According to DFT (r2SCAN), LiTCB (LiBC$_{4}$N$_{4}$) (P$\bar{4}$3m) (remark: without LO-TO splitting) has an ω$_{max}$(Γ) of 2334 cm-1.